Calculated properties

formula; symmetry; case; method; energy relative to the unstrained cell [meV/atom]; uniaxial stress, positive in tension [GPa]
beta-MnO2; P4_2/mnm; +1.5% uniaxial strain along [110]; PET-OMat-S (machine-learned potential); 2.455; 5.266